## monoclinic C<sub>6</sub>H<sub>16</sub>Cl<sub>2</sub>GeN<sub>8</sub> (C2/c, monoclinic)
r2SCAN+rVV10 results
average Bader volume of Ge: 8.1 Å3
average Bader volume of C: 8.3 Å3
average Bader volume of N: 12.3 Å3
average Bader volume of H: 5.8 Å3
average Bader volume of Cl: 29.6 Å3

## orthorhombic Ti<sub>2</sub>RhIr (Cmcm, orthorhombic)
DFT-r2SCAN results
N(E<sub>F</sub>) including spin-orbit coupling: 0.41 per eV per atom
cohesive energy per atom with spin-orbit coupling (SOC): 6.13 eV/atom

## tetragonal Rb<sub>10</sub>Se<sub>4</sub>S (I4/m, tetragonal)
r2SCAN+rVV10 results
electric field gradient V<sub>zz</sub> at Se: 0.195 ×10²¹ V/m²
Se quadrupolar asymmetry parameter η<sub>Q</sub>: 0.88
electric field gradient V<sub>zz</sub> at S: 0.018 ×10²¹ V/m²
S quadrupolar asymmetry parameter η<sub>Q</sub>: 0.00
magnitude of e²qQ/h at the S site: 0.030 MHz
highest nuclear quadrupole resonance frequency of sulfur: 0.015 MHz

## V4Mo3Ir (P4/mmm)
DFT-r2SCAN results
shear modulus of elasticity: 107 GPa
elastic modulus (E): 281 GPa
Poisson's ratio: 0.32
density: 10.1 g/cm3
bulk modulus −V(∂P/∂V): 255 GPa
universal anisotropy index A^U: 0.37

## hexagonal Zr<sub>3</sub>Ru<sub>2</sub>RhGa<sub>3</sub> (P-62m, hexagonal)
DFT-r2SCAN results
CIELAB lightness L*: 76
color coordinate a*: -3
yellowness (b*): -4
C*<sub>ab</sub>: 5

## monoclinic Sr<sub>4</sub>PdAg<sub>2</sub> (C2/m, monoclinic)
DFT-r2SCAN results
shortest Ag–Ag bond length: 2.87 angstrom
minimum strontium–palladium bond distance d<sub>min</sub>: 3.02 angstrom

## tetragonal Zr<sub>4</sub>Cu<sub>3</sub>P<sub>8</sub> (P-4m2, tetragonal)
DFT-r2SCAN results
mean imaginary part of the interband dielectric function from 800 to 2500 nm: 22

## orthorhombic Ti<sub>8</sub>IrSn<sub>2</sub> (Immm, orthorhombic)
DFT-r2SCAN results
average QTAIM charge of Ti: 0.86 e
average QTAIM charge of Ir: -3.06 e
average QTAIM charge of Sn: -1.90 e

## orthorhombic TmAu<sub>3</sub> (Pmmn, orthorhombic)
DFT-r2SCAN results
single-crystal elastic constant C44: 48.5 GPa
single-crystal elastic constant C55: 23.6 GPa
single-crystal elastic constant C66: 30.7 GPa

## tetragonal BaLa<sub>2</sub>ZnO<sub>5</sub> (I4/mcm, tetragonal)
DFT-r2SCAN results
formation energy per atom: -3.1 eV/atom

## C6H4AgN5 (P-1)
r2SCAN+rVV10 results
average Bader volume of Ag: 22.0 Å3
average Bader volume of C: 9.2 Å3
average Bader volume of N: 12.5 Å3
average Bader volume of H: 6.3 Å3

## ZnGe2F6 (C2/c)
r2SCAN+rVV10 results
average volume per atom: 17 Å³/atom

## monoclinic Na<sub>5</sub>SrNbP<sub>4</sub> (Cc, monoclinic)
DFT-r2SCAN results
n(Nb 4d) per atom summed over filled states: 4.2
n(P 3p) per atom summed over filled states: 4.4
VBM-referenced center of mass of the occupied P 3p partial DOS: -1.33 eV

## orthorhombic YScS<sub>3</sub> (Pnma, orthorhombic)
DFT-HSE06 results
calculated smallest direct gap: 2.95 eV
calculated electronic band gap E<sub>g</sub> with SOC included: 2.75 eV

## trigonal NiAgBi<sub>2</sub> (P-3m1, trigonal)
DFT-r2SCAN results
single-crystal elastic constant C11: 117 GPa
single-crystal elastic constant C12: 63.8 GPa
single-crystal elastic constant C13: 57.5 GPa
single-crystal elastic constant C33: 99.3 GPa
single-crystal elastic constant C44: 33.1 GPa
single-crystal elastic constant C14: 10.4 GPa

## rhombohedral Y<sub>4</sub>C<sub>2</sub>Se (R-3m, rhombohedral)
r2SCAN+rVV10 results
plasma frequency ω<sub>p</sub>: 2.36 eV
square root of the mean-square Fermi velocity: 3.47 ×10⁵ m/s
bulk resistivity × electron mean free path: 31.5 ×10⁻¹⁶ Ω m²
min. plasma freq.: 0.80 eV
ω<sub>p</sub>,max: 2.83 eV
ρ<sub>0λ</sub> along the best axis: 21.8 ×10⁻¹⁶ Ω m²

## tetragonal La<sub>2</sub>RuPt<sub>3</sub>Ga<sub>4</sub> (P-4m2, tetragonal)
DFT-r2SCAN results
shear modulus of elasticity: 37.3 GPa
elastic modulus (E): 102 GPa
Poisson's ratio: 0.37
density: 10.7 g/cm3
bulk modulus −V(∂P/∂V): 131 GPa
universal anisotropy index A^U: 0.02

## monoclinic NbVIr<sub>2</sub>Ge<sub>2</sub> (Pm, monoclinic)
DFT-r2SCAN results
minimum vanadium–iridium bond distance d<sub>min</sub>: 2.49 angstrom
minimum iridium–germanium bond distance d<sub>min</sub>: 2.50 angstrom
minimum niobium–iridium bond distance d<sub>min</sub>: 2.56 angstrom

## cubic CeOs<sub>4</sub>P<sub>12</sub> (Im-3, cubic)
DFT-r2SCAN results
total magnetic moment per atom: 0.0 Bohr magnetons per atom

## monoclinic YVSbO<sub>6</sub> (Cc, monoclinic)
r2SCAN+U results
minimum vanadium–oxygen bond distance d<sub>min</sub>: 1.89 angstrom
minimum antimony–oxygen bond distance d<sub>min</sub>: 1.96 angstrom
minimum yttrium–oxygen bond distance d<sub>min</sub>: 2.26 angstrom

## cubic Ti<sub>3</sub>AlC<sub>4</sub> (Pm-3m, cubic)
DFT-r2SCAN results
shear modulus of elasticity: 155 GPa
elastic modulus (E): 385 GPa
Poisson's ratio: 0.24
density: 4.52 g/cm3
bulk modulus −V(∂P/∂V): 246 GPa
universal anisotropy index A^U: 0.05

## orthorhombic Na<sub>2</sub>AgTiF<sub>8</sub> (Cmmm, orthorhombic)
DFT-r2SCAN results
electron m* (∥ a): 18 m₀
effective electron mass in the c direction: 24 m₀

## tetragonal Hf<sub>2</sub>FePtBi<sub>2</sub> (I-42d, tetragonal)
DFT-r2SCAN results
K/μ: 2.32
longitudinal elastic wave velocity (v<sub>l</sub>): 3.97 km/s
S-wave velocity V<sub>S</sub>: 2.08 km/s
average speed of sound: 2.32 km/s
Debye temperature (Θ<sub>D</sub>): 251 K
κ<sub>min</sub>: 0.59 W/m-K

## monoclinic Mg<sub>2</sub>AgGa<sub>2</sub>Al<sub>2</sub> (C2/m, monoclinic)
DFT-r2SCAN results
n(Ag 4d) per atom summed over filled states: 9.8
band center ε_4d − E<sub>F</sub> of occupied Ag states: -5.73 eV
n(Ga 4s) per atom summed over filled states: 1.2
band center ε_4s − E<sub>F</sub> of occupied Ga states: -6.61 eV
n(Ga 4p) per atom summed over filled states: 2.7
band center ε_4p − E<sub>F</sub> of occupied Ga states: -3.49 eV

## orthorhombic BaLaMnSe<sub>3</sub> (Cmcm, orthorhombic)
r2SCAN+rVV10 results
worst-axis resistivity scaling figure of merit ρ<sub>0</sub> × λ: 85.2 ×10⁻¹⁶ Ω m²
current spin polarisation P: -82 %

## orthorhombic La<sub>2</sub>CuN (Cmcm, orthorhombic)
DFT-r2SCAN results
average QTAIM charge of La: 1.40 e
average QTAIM charge of Cu: -0.96 e
average QTAIM charge of N: -1.83 e

## CsRb2CuO2 (Pnnm)
r2SCAN+rVV10 results
calculated band gap: 1.9 eV

## triclinic C<sub>18</sub>H<sub>20</sub>N<sub>4</sub> (P-1, triclinic)
r2SCAN+rVV10 results
K/μ: 2.41
longitudinal elastic wave velocity (v<sub>l</sub>): 3.61 km/s
S-wave velocity V<sub>S</sub>: 1.86 km/s
average speed of sound: 2.09 km/s
Debye temperature (Θ<sub>D</sub>): 301 K
κ<sub>min</sub>: 0.96 W/m-K

## tetragonal Ba<sub>6</sub>Hf<sub>5</sub>S<sub>16</sub> (I4/mmm, tetragonal)
r2SCAN+rVV10 results
effective mass of electrons in the (001) plane: 0.19 m₀

## tetragonal CaLa<sub>4</sub>Se<sub>5</sub> (I4/m, tetragonal)
r2SCAN+rVV10 results
electric field gradient V<sub>zz</sub> at Ca: 0.74 ×10²¹ V/m²
Ca quadrupolar asymmetry parameter η<sub>Q</sub>: 0.00
magnitude of e²qQ/h at the Ca site: 0.734 MHz
highest nuclear quadrupole resonance frequency of calcium: 0.157 MHz
electric field gradient V<sub>zz</sub> at La: 1.13 ×10²¹ V/m²
La quadrupolar asymmetry parameter η<sub>Q</sub>: 0.40

## orthorhombic HgZnTe<sub>2</sub> (Pmn2<sub>1</sub>, orthorhombic)
r2SCAN+rVV10 results
n(Hg 5d) per atom summed over filled states: 10
VBM-referenced center of mass of the occupied Hg 5d partial DOS: -7.04 eV
n(Zn 3d) per atom summed over filled states: 10
VBM-referenced center of mass of the occupied Zn 3d partial DOS: -7.19 eV
n(Te 5s) per atom summed over filled states: 1.9
VBM-referenced center of mass of the occupied Te 5s partial DOS: -11.38 eV

## Ca4Ga3Si (Pmm2)
DFT-r2SCAN results
calculated band gap: 0.0 eV